At the r2SCAN level, W2Nb in Cmmm, No. 65 shows a D_calc of 15.46 g/cc, a mean nearest-neighbor separation of 2.760 Å, a lattice constant a of 4.536 Å, a lattice parameter b of 13.61 Å, a lattice constant c of 3.204 Å and a mean distance d_avg of the 8 nearest atoms from the Nb site of 2.784 Å.

At the LDA level, GeSi5 in Cmc21 shows a formation enthalpy of 0.1 eV per atom.